Calculated properties

Formula & Space group & Theory & Result \\
\hline
Li2TaNbO6 & C2 & DFT (PBE) & crystal density 5.100 g cm⁻³; average nearest-neighbor distance ⟨d$_{NN}$⟩ 1.985 angstrom; cell parameter a 5.096 angstrom; cell length b 9.711 angstrom; lattice parameter c 5.140 angstrom; conventional unit cell angle β 100.8 ° \\
Hf$_3$ZrCN$_3$ & Amm2, #38 & DFT (PBE) & crystal density 11.76 g cm⁻³; average nearest-neighbor distance ⟨d$_{NN}$⟩ 2.269 angstrom; cell parameter a 3.237 angstrom; cell length b 6.483 angstrom; lattice parameter c 9.160 angstrom; average bond length from Hf to its 6 closest atoms 2.282 angstrom \\
ordered Al$_{0.75}$Ga$_{0.25}$Sb & P-43m, #215 & DFT (PBE) & crystal density 4.384 g cm⁻³; average nearest-neighbor distance ⟨d$_{NN}$⟩ 2.697 angstrom; cell parameter a 6.228 angstrom; average bond length from Al to its 4 closest atoms 2.697 angstrom; average bond length from Ga to its 4 closest atoms 2.697 angstrom \\
NaLiNb$_2$O$_6$ & R3, #146 & DFT (PBE) & crystal density 4.191 g cm⁻³; average nearest-neighbor distance ⟨d$_{NN}$⟩ 1.971 angstrom; average bond length from Li to its 6 closest atoms 2.285 angstrom; average bond length from Na to its 6 closest atoms 2.392 angstrom \\
Pb$_3$Sn$_2$GeP$_6$ & P31m, #157 & r2SCAN+D3(BJ) & crystal density 5.273 g cm⁻³; average nearest-neighbor distance ⟨d$_{NN}$⟩ 2.470 angstrom; cell parameter a 6.799 angstrom; lattice parameter c 8.791 angstrom; average bond length from Sn to its 4 closest atoms 2.547 angstrom; average bond length from Ge to its 4 closest atoms 2.356 angstrom \\
Sn$_4$InSb$_3$Se$_{10}$ & Pm, #6 & DFT (PBEsol) & crystal density 5.928 g cm⁻³; average nearest-neighbor distance ⟨d$_{NN}$⟩ 2.762 angstrom; cell parameter a 9.138 angstrom; cell length b 5.822 angstrom; lattice parameter c 9.187 angstrom; conventional unit cell angle β 90.41 ° \\
Ta$_3$MoWC$_5$ & Imm2, #44 & DFT (PBE) & crystal density 13.44 g cm⁻³; average nearest-neighbor distance ⟨d$_{NN}$⟩ 2.209 angstrom; cell parameter a 3.126 angstrom; cell length b 4.435 angstrom; lattice parameter c 15.74 angstrom; average bond length from Mo to its 6 closest atoms 2.227 angstrom \\
ZnCdCr$_4$S$_8$ & F-43m, #216 & DFT (PBE) & crystal density 4.044 g cm⁻³; average nearest-neighbor distance ⟨d$_{NN}$⟩ 2.401 angstrom; cell parameter a 10.18 angstrom; average bond length from Zn to its 4 closest atoms 2.394 angstrom; average bond length from Cd to its 4 closest atoms 2.487 angstrom \\
ordered In$_{0.125}$Ga$_{0.375}$Al$_{0.5}$ & Pm, #6 & DFT (PBEsol) & crystal density 4.985 g cm⁻³; average nearest-neighbor distance ⟨d$_{NN}$⟩ 2.818 angstrom; cell parameter a 5.049 angstrom; cell length b 2.956 angstrom; lattice parameter c 9.907 angstrom; conventional unit cell angle β 103.3 ° \\
ordered ZrSi$_{1.5}$Ge$_{0.5}$ & Pm, #6 & DFT (PBEsol) & crystal density 5.630 g cm⁻³; average nearest-neighbor distance ⟨d$_{NN}$⟩ 2.580 angstrom; average bond length from Ge to its 6 closest atoms 2.686 angstrom; average bond length from Si to its 6 closest atoms 2.638 angstrom \\
HfSnO$_4$ & Pmma, #51 & DFT (PBE) & crystal density 3.331 g cm⁻³; average nearest-neighbor distance ⟨d$_{NN}$⟩ 1.938 angstrom; cell parameter a 6.312 angstrom; cell length b 6.369 angstrom; lattice parameter c 8.959 angstrom; average bond length from Sn to its 4 closest atoms 1.941 angstrom \\
Fe8PbSbAs2 & I4mm & DFT (PBEsol) & crystal density 8.991 g cm⁻³; average nearest-neighbor distance ⟨d$_{NN}$⟩ 2.451 angstrom; cell parameter a 5.386 angstrom; lattice parameter c 11.79 angstrom; average bond length from Sb to its 9 closest atoms 2.657 angstrom; average bond length from Pb to its 9 closest atoms 2.691 angstrom \\